First-principles data

gaseous Zr(MeCp)2(OMe)⁺, singlet, cation of: methoxobis(methylcyclopentadienyl)zirconium by ωB97X-D3(BJ) => shortest central atom–ligand distance d(Zr–C) 2.460 Å, longest center-to-ligand Zr–C distance 2.491 Å, distance between Zr and O 1.899 Å, MeCp-Zr-MeCp angle 134 degrees, MeCp-Zr-O angle 113 degrees
gaseous Zr(MeCp)2, name: bis(methylcyclopentadienyl)zirconium by ωB97X-D3(BJ) => shortest central atom–ligand distance d(Zr–C) 2.427 Å, longest center-to-ligand Zr–C distance 2.480 Å, MeCp-Zr-MeCp angle 148 degrees
gaseous ZrCp(NEt2)3 by PBE0-D3(BJ) => shortest center-to-ligand Zr-C distance 2.516 Å, longest Zr-C bond length, centre to ligand 2.585 Å, shortest center-to-ligand Zr-N distance 2.055 Å, longest Zr-N bond length, centre to ligand 2.086 Å, intrinsic atomic orbital charge on the central Zr 1.35 e, net atomic charge of the central zirconium atom by Bader partitioning 2.32 e
gaseous ZrCpBr, name: bromo(cyclopentadienyl)zirconium by ωB97X-D3(BJ) => shortest central atom–ligand distance d(Zr–C) 2.427 Å, longest center-to-ligand Zr–C distance 2.514 Å, distance between Zr and Br 2.533 Å, Br–Zr–Cp(centroid) angle 177 °
gaseous Zr(MeCp)Me⁺, doublet, cation of: methyl(methylcyclopentadienyl)zirconium by ωB97X-D3(BJ) => shortest central atom–ligand distance d(Zr–C) 2.149 Å, longest center-to-ligand Zr–C distance 2.450 Å, C-Zr-MeCp angle 110 degrees
gaseous ZrCp(OH)3, name: (cyclopentadienyl)trihydroxozirconium by ωB97X-D3(BJ) => shortest central atom–ligand distance d(Zr–C) 2.518 Å, longest center-to-ligand Zr–C distance 2.529 Å, Zr–O interatomic distance (central atom to ligand) 1.947 Å, min ∠(Cp–Zr–O) 113 °, widest angle at zirconium between a cyclopentadienyl ring centroid and oxygen 114 °, narrowest O–Zr–O angle 105 °
gaseous ZrCpBr2, name: dibromo(cyclopentadienyl)zirconium by ωB97X-D3(BJ) => shortest central atom–ligand distance d(Zr–C) 2.433 Å, longest center-to-ligand Zr–C distance 2.485 Å, Zr–Br interatomic distance (central atom to ligand) 2.510 Å, bond angle ∠(Br–Zr–Br) 119 °, minimum Br–Zr–Cp angle 119 °, maximum Br–Zr–Cp_cent angle 122 °